| Formula | Space group | System | Method | V/N [Å³/atom] |
|---|---|---|---|---|
| K2HI | P4/mmm | at 1 GPa | DFT (PBEsol) | 28.0 |